First-principles data

Within LDA, orthorhombic antipolar ZrO2 (space group No. 61, Pbca) containing gallium on 6.25% and vanadium on 6.25% of its cation sites (cell and ions relaxed to zero stress, single Zr28Ga2V2O64 SQS cell) (remark: not checked against measurements) is found to have an energy relative to the monoclinic phase of 37.2 meV per formula unit.